DFT results

HSE06-D3(BJ)//r2SCAN+rVV10 gives the reaction O-SiMe3* + Si2Cl6 → O-Si(SiCl3)Cl2* + SiMe3Cl (inhibitor's displacement; following O-H* + SiMe3(NMe2) → O-SiMe3* + HNMe2; the grafted Si is bonded to one O of the surface; SiCl3 = trichlorosilyl) on α-cristobalite SiO2(101) with 4.9 single silanols per nm² (1.63 nm² cell) (remark: not checked against measurements) an activation barrier (from the adsorbed state) of 3.01 eV, a transition-state energy (relative to the separated reactants) of 2.25 eV, a reverse barrier (from the adsorbed products) of 3.21 eV and an overall barrier (largest rise from any state to a later one, desorption included) of 3.01 eV.

r2SCAN+rVV10 gives the reaction NH2(g) + H* → NH3(g) (abstraction by a radical) at a surface Si atom at a step's edge on H-covered 4H-SiC(000-1) with bilayer steps (2.62 nm² cell) (remark: this method missed its lab check on barriers; no saddle was found) an activation barrier (from the start of the path) of 0.00 eV and an overall barrier (largest rise from any state to a later one, desorption included) of 0.24 eV.

HSE06-D3(BJ)//r2SCAN+rVV10 predicts that the reaction Si-H* + GeH4 → Si-GeH3* + H2 on Si<sub>0.5</sub>Ge<sub>0.5</sub>(100)-(2×1):H (1 H per dimer atom) (A = 1.22 nm² per cell) (remark: r2SCAN+rVV10 missed its lab check on barriers; one random arrangement of the alloy; other bonds change too) has an activation barrier (from the adsorbed state) of 2.27 eV and a transition-state energy (relative to the separated reactants) of 1.95 eV.

r2SCAN+rVV10 gives the reaction GeH4(g) → GeH3* + H* (dissociative adsorption) at the two atoms of one dimer (bare Si and bare Si) on clean Si(001)-2×1 at an in-plane strain of −3.0% (A = 2.22 nm² per surface cell) (remark: this method missed its lab check on barriers) an activation barrier (from the adsorbed state) of 0.39 eV, a transition-state energy (relative to the separated reactants) of -0.07 eV and a reverse barrier of 2.28 eV.

RPBE//r2SCAN+rVV10 gives the reaction RuCp2 → Ru(C5H5)* + C5H5* (dissociative adsorption) on bare Pt(111) (1.07 nm² cell) (remark: r2SCAN+rVV10 missed its lab check on barriers; a higher saddle may lie on the way; its electronic state is in doubt; the saddle covers only a later part of the step) an activation barrier (from the start of the path) of 0.22 eV, a transition-state energy (relative to the separated reactants) of 1.10 eV, a reverse barrier of 0.91 eV and an overall barrier (largest rise from any state to a later one) of 1.10 eV.

HSE06-D3(BJ)//r2SCAN+rVV10 gives the reaction Ru(acac)2(CO)2 → Ru(acac)(CO)2* + acac* (Ru(acac)2(CO)2 = bis(acetylacetonato)dicarbonylruthenium) on Cu<sub>2</sub>O(100) surface bearing 5.6 bridging OH groups per nm², representing the native oxide of copper (A = 1.43 nm² per cell) (remark: r2SCAN+rVV10 missed its lab check on barriers; a lower path may exist) an activation barrier (from the adsorbed state) of 1.23 eV and a transition-state energy (relative to the separated reactants) of 0.03 eV.

rev-vdW-DF2//r2SCAN+rVV10 gives the reaction SiMe3(NMe2) → SiMe3* + NMe2* (SiMe3(NMe2) = (dimethylamino)trimethylsilane) on bare (111) face of copper (A = 0.88 nm² per cell) (remark: r2SCAN+rVV10 missed its lab check on barriers) an activation barrier (from the adsorbed state) of 1.82 eV and a transition-state energy (relative to the separated reactants) of 1.16 eV.

RPBE//r2SCAN+rVV10 predicts that the ligand transfer O* + CCl4 → O-CCl3* + Cl*, which hands Cl to a top Ti atom (originally bonded to 5 O) on TiO<sub>2</sub> (rutile, P4₂/mnm, clean (110) surface) (surface area of 1.15 nm² per cell) (remark: not checked against measurements; sensitive to the slab's thickness; the saddle may be that of another motion) has an activation barrier (from the adsorbed state) of 1.06 eV, a transition-state energy (relative to the separated reactants) of 1.51 eV and an overall barrier (largest rise from any state to a later one) of 1.51 eV.

optB88-vdW//r2SCAN+rVV10 gives the reaction [C5H7O2]* + MoO2Br2 → Br* + [C5H7O2]MoO2Br* at a full inhibitor layer of acetylacetone (enol) (bound by Hacac → C5H7O2* + ½ H2; 3.3 per nm²) on bare Mo(110) (1.54 nm² cell) (remark: not checked against measurements; from a constrained structure, not a true saddle; the adsorbed precursor is ionized, so this holds only at about one per cell; the true top may be higher) an activation barrier (from the adsorbed state) of 1.29 eV.

rev-vdW-DF2//r2SCAN+rVV10 gives the etch step (*Ge)2(*GeCl)GeCl + Cl2(g) → (*Ge)2GeCl2 + *GeCl2 (Cl2 breaking the Ge-Ge dimer bond) on Cl-terminated Ge(100)-(2×1), one Cl per dimer atom (surface area of 1.28 nm² per cell) (remark: r2SCAN+rVV10 missed its lab check on barriers; a lower path may exist; its electronic state is in doubt) an activation barrier (from the adsorbed state) of 0.85 eV, a transition-state energy (relative to the separated reactants) of 0.70 eV, a reverse barrier of 2.22 eV and an overall barrier (largest rise from any state to a later one) of 0.85 eV.

rev-vdW-DF2//r2SCAN+rVV10 gives the reaction N-H* + SiH3(nBu) → N-SiH2(nBu)* + H2 (SiH3(nBu) = butylsilane) on amorphous Si<sub>3</sub>N<sub>4</sub> with 4.3×10¹⁴ cm⁻² NH<sub>2</sub> and 4.3×10¹⁴ cm⁻² NH (A = 1.16 nm² per cell) (remark: r2SCAN+rVV10 missed its lab check on barriers; its edge-sharing tetrahedra may be unusually reactive; one patch of a glass that a learned potential made; the slab has a lower form) an activation barrier (from the adsorbed state) of 1.52 eV and a transition-state energy (relative to the separated reactants) of 0.93 eV.

HSE06-D3(BJ)//r2SCAN+rVV10 gives the reaction C2H2N3* + H2 → triazole + H* at a full inhibitor layer of 1,2,4-triazole (bound by triazole + OH* → C2H2N3* + H2O; 2.7 per nm²) on a-Al<sub>2</sub>O<sub>3</sub> slab with 7.2 surface OH per nm² (A = 1.11 nm² per cell) (remark: r2SCAN+rVV10 missed its lab check on layers' densities and losses; one patch of a glass that a learned potential made; the slab has a lower form) an activation barrier (from the adsorbed state) of 2.71 eV, a transition-state energy (relative to the separated reactants) of 2.64 eV, a reaction energy (from the separated reactants to the adsorbed products) of 1.76 eV, a reaction energy (from the separated reactants to the separated products) of 2.77 eV and a desorption energy of the gaseous product of 1.01 eV.

RPBE//r2SCAN+rVV10 predicts that the reaction Cl* + SiMe3* → SiMe3Cl (ligand's removal by a reducing agent's fragment; following SiMe3Cl → SiMe3* + Cl*; the grafted Si is bonded to three Co of the surface) on Co(0001) surface, no adsorbates or surface termination groups (A = 0.84 nm² per surface cell) (remark: not checked against measurements) has an activation barrier of 1.21 eV, a reverse barrier (from the adsorbed products) of 0.97 eV and an overall barrier (largest rise from any state to a later one, desorption included) of 1.21 eV.

optB88-vdW//r2SCAN+rVV10 predicts that the reaction O-H* + SiMe3(NMe2) → O-SiMe3* + HNMe2 (SiMe3(NMe2) = (dimethylamino)trimethylsilane) on hydroxylated rutile SnO2(110), with 4.7 terminal OH and 4.7 bridging OH per nm² (A = 1.29 nm² per cell) (remark: r2SCAN+rVV10 missed its lab check on barriers; a lower path may exist; a lower, reacted state exists; sensitive to the slab's thickness) has an activation barrier (from the adsorbed state) of 0.72 eV.

optB88-vdW//r2SCAN+rVV10 gives the reaction Ru(chd)(CO)3 → C9H7O3Ru* + H* (by C-H scission, with the H going to the surface's N; Ru(chd)(CO)3 = tricarbonyl(1,3-cyclohexadiene)ruthenium) on bare TiN(100) (1.16 nm² cell) (remark: r2SCAN+rVV10 missed its lab check on barriers) an activation barrier (from the adsorbed state) of 1.36 eV and a transition-state energy (relative to the separated reactants) of 0.02 eV.

r2SCAN+rVV10 gives the reaction O-H* + O-InMe2* → (O)2InMe* + CH4 (later ligand exchange; following O-H* + InMe3 → O-InMe2* + CH4; the grafted In is bonded to one O and one OH of the surface) on hydroxylated bixbyite In<sub>2</sub>O<sub>3</sub>(111) with 3.4 bridging OH/nm² (A = 1.78 nm² per surface cell) (remark: this method missed its lab check on barriers; a lower path may exist) an activation barrier of 1.42 eV and a reverse barrier (from an intermediate) of 1.00 eV.

rev-vdW-DF2//r2SCAN+rVV10 gives the reaction C4H9S* + H2O → BuSH + OH* at a full inhibitor layer of butanethiol (bound by BuSH → C4H9S* + ½ H2; 5.7 per nm²) on bare (0001) face of ruthenium (A = 1.57 nm² per cell) (remark: r2SCAN+rVV10 missed its lab check on layers' densities and losses; a higher saddle may lie on the way) an activation barrier (from the adsorbed state) of 1.01 eV and a transition-state energy (relative to the separated reactants) of 0.99 eV.

rev-vdW-DF2//r2SCAN+rVV10 predicts that the reaction O-H* + MoOF4 → O-MoOF3* + HF on W native oxide, modeled as a-WO<sub>3</sub> with 4.1 OH/nm² (A = 1.46 nm² per cell) (remark: r2SCAN+rVV10 missed its lab check on barriers; an unconfirmed saddle; one patch of a glass that a learned potential made) has an activation barrier (from the adsorbed state) of 0.34 eV and a transition-state energy (relative to the separated reactants) of -0.46 eV.

optB88-vdW//r2SCAN+rVV10 predicts that the reaction Hf(NO3)4 → Hf(NO3)3* + NO3* on a-HfO<sub>2</sub> slab with 6.7 surface OH per nm² (A = 1.19 nm² per cell) (remark: r2SCAN+rVV10 missed its lab check on barriers; a higher saddle may lie on the way; a lower, reacted state exists; one patch of a glass that a learned potential made) has an activation barrier (from the adsorbed state) of 0.28 eV.

HSE06-D3(BJ)//r2SCAN+rVV10 gives the reaction SiMe3(NMe2) → SiMe3* + NMe2* (with further changes of bonds; SiMe3(NMe2) = (dimethylamino)trimethylsilane) on hydroxylated hexagonal La<sub>2</sub>O<sub>3</sub>(0001) (10.0 OH/nm²) (A = 1.20 nm² per cell) (remark: r2SCAN+rVV10 missed its lab check on barriers; the slab has a lower form; the surface has many forms, and lower ones may exist) an activation barrier (from the adsorbed state) of 1.04 eV and a transition-state energy (relative to the separated reactants) of 0.07 eV.

RPBE//r2SCAN+rVV10 predicts that the reaction CoCp2 → C10H9Co* + H* (by C-H scission; CoCp2 = bis(cyclopentadienyl)cobalt) on bare W(110) (1.13 nm² cell) (remark: r2SCAN+rVV10 missed its lab check on barriers; the adsorbed molecule has a nearly broken bond) has an activation barrier (from the adsorbed state) of 0.54 eV.

r2SCAN+rVV10 gives the reaction H2S(g) → SH* + H* (dissociative adsorption; SH goes to the In atom and H to the P atom) at the two atoms of one dimer (bare In and bare P) on mixed-dimer (2×4) reconstruction of clean InP(001) (A = 2.77 nm² per surface cell) (remark: this method missed its lab check on barriers) an activation barrier (from the adsorbed state) of 0.27 eV, a transition-state energy (relative to the separated reactants) of -0.25 eV and a reverse barrier of 0.91 eV.

ωB97M-V//r2SCAN+rVV10 gives the reaction N-H* + Si3H8 → N-SiH(SiH3)2* + H2 on a-Si<sub>2</sub>N<sub>2</sub>O with mixed termination (1.7 NH<sub>2</sub> + 3.4 OH + 3.4 NH per nm²) (A = 1.18 nm² per cell) (remark: r2SCAN+rVV10 missed its lab check on barriers; its edge-sharing tetrahedra may be unusually reactive; one patch of a glass that a learned potential made; the slab has a lower form) an activation barrier (from the adsorbed state) of 1.78 eV and a transition-state energy (relative to the separated reactants) of 1.09 eV.

RPBE//r2SCAN+rVV10 gives the ligand transfer F* + HCl → Cl* + HF, which hands Cl to the added Hf atom (originally bonded to 6 F) on HfF<sub>4</sub>(100) slab with one more HfF<sub>4</sub> unit (surface area of 1.52 nm² per cell) (remark: r2SCAN+rVV10 missed its lab check on barriers) an activation barrier (from the adsorbed state) of 0.42 eV, a transition-state energy (relative to the separated reactants) of 0.33 eV, a reverse barrier (from the adsorbed products) of 0.12 eV and an overall barrier (largest rise from any state to a later one, desorption included) of 0.43 eV.